Simulation summary

calcium hydride fluoride [F-43m] | r²SCAN | mean Bader charge (Ca): 1.61 e | mean Bader charge (H): -0.73 e | mean Bader charge (F): -0.88 e
sodium iron phosphate [Pnma] | r²SCAN+U | mean Bader charge (Na): 0.88 e | mean Bader charge (Fe): 1.53 e | mean Bader charge (P): 3.86 e | mean Bader charge (O): -1.57 e
CoBaKH6 [F-43m] | r²SCAN | mean Bader charge (K): 0.80 e | mean Bader charge (Ba): 1.50 e | mean Bader charge (Co): 0.44 e | mean Bader charge (H): -0.46 e
Pd8Mn2S [P4/mmm] | r²SCAN | mean Bader charge (Mn): 0.97 e | mean Bader charge (Pd): -0.20 e | mean Bader charge (S): -0.37 e
MnBaTl2Cl6 [P21/c] | r²SCAN+U+rVV10 | mean Bader charge (Tl): 0.75 e | mean Bader charge (Ba): 1.60 e | mean Bader charge (Mn): 1.47 e | mean Bader charge (Cl): -0.76 e
Ag2HfSn [P4/mmm] | r²SCAN | mean Bader charge (Ag): -0.44 e | mean Bader charge (Hf): 1.45 e | mean Bader charge (Sn): -0.58 e
Pd12FeTi3 [P4/mmm] | r²SCAN | mean Bader charge (Ti): 1.59 e | mean Bader charge (Fe): 0.83 e | mean Bader charge (Pd): -0.47 e
NpU2N6 [C2/m] | r²SCAN | mean Bader charge (U): 2.59 e | mean Bader charge (Np): 2.43 e | mean Bader charge (N): -1.27 e
Tl4TeSe4 [C2/m] | r²SCAN+rVV10 | mean Bader charge (Tl): 0.47 e | mean Bader charge (Te): 0.90 e | mean Bader charge (Se): -0.70 e
In3Y5 [Cmmm] | r²SCAN | mean Bader charge (Y): 1.20 e | mean Bader charge (In): -1.99 e
C5H9Cl5MoNO2 [P21] | r²SCAN+rVV10 | mean Bader charge (N): -1.06 e | mean Bader charge (H): 0.17 e | mean Bader charge (Mo): 2.21 e | mean Bader charge (C): 0.35 e | mean Bader charge (O): -0.95 e | mean Bader charge (Cl): -0.51 e
GaV3Nb2 [P63/mmc] | r²SCAN | mean Bader charge (Nb): 0.46 e | mean Bader charge (V): 0.04 e | mean Bader charge (Ga): -1.04 e
AuCoTh2 [P21/m] | r²SCAN | mean Bader charge (Th): 1.43 e | mean Bader charge (Co): -1.45 e | mean Bader charge (Au): -1.40 e
Rb3Ti2Cl9 [Cmc21] | r²SCAN+U+rVV10 | mean Bader charge (Rb): 0.88 e | mean Bader charge (Ti): 1.90 e | mean Bader charge (Cl): -0.72 e
Ta2CuS4 [P3m1] | r²SCAN+rVV10 | mean Bader charge (Cu): 0.53 e | mean Bader charge (Ta): 1.72 e | mean Bader charge (S): -1.00 e
TlCs2F6 [Fm-3m] | r²SCAN | mean Bader charge (Cs): 0.94 e | mean Bader charge (Tl): 1.97 e | mean Bader charge (F): -0.64 e
CrMg2BaN4 [Pmn21] | r²SCAN | mean Bader charge (Ba): 1.40 e | mean Bader charge (Mg): 1.69 e | mean Bader charge (Cr): 1.83 e | mean Bader charge (N): -1.66 e
Ga4In2Mg3 [C2/c] | r²SCAN | mean Bader charge (Mg): 1.51 e | mean Bader charge (In): -0.60 e | mean Bader charge (Ga): -0.83 e
4Hb-tantalum disulfide [P63/mmc] | r²SCAN+rVV10 | mean Bader charge (Ta): 1.91 e | mean Bader charge (S): -0.95 e
Fr2SnBi2 [Ibam] | r²SCAN+rVV10 | mean Bader charge (Fr): 0.71 e | mean Bader charge (Sn): 0.17 e | mean Bader charge (Bi): -0.79 e
NbCa2Li3O6 [C2/m] | r²SCAN | mean Bader charge (Li): 0.90 e | mean Bader charge (Ca): 1.54 e | mean Bader charge (Nb): 2.79 e | mean Bader charge (O): -1.43 e
rock salt cadmium oxide | r²SCAN | mean Bader charge (Cd): 1.25 e | mean Bader charge (O): -1.25 e
ZnAg2 [I4/mmm] | r²SCAN | mean Bader charge (Ag): -0.14 e | mean Bader charge (Zn): 0.28 e
ZnHgLi2F8 [C2/m] | r²SCAN | mean Bader charge (Li): 0.92 e | mean Bader charge (Hg): 1.71 e | mean Bader charge (Zn): 1.67 e | mean Bader charge (F): -0.65 e